Mg₂BeZnSe₄ (I4̄2m) was studied in DFT-HSE06 (remark: without LO-TO splitting), where its highest optical phonon frequency at Γ equals 462 cm-1. Pt₂CuAl (I4/mmm) was studied in DFT (LDA), where its density of electronic states g(E) within roughly 0.2 eV on either side of the Fermi level equals 0.237 states/eV per atom and its mean Fermi velocity ⟨v_F⟩ equals 9.714 10⁵ m/s. Ga₄AlP₂Bi₃ (Cm) was studied in TPSS, where its density of electronic states g(E) within roughly 0.4 eV on either side of the Fermi level equals 0.065 states/eV per atom. Within r2SCAN+SOC, ordered Mg₀.₅Zn₁.₅Pd (P6/mmm) is found to have a density of electronic states g(E) within roughly 0.2 eV on either side of the Fermi level of 0.304 states/eV per atom.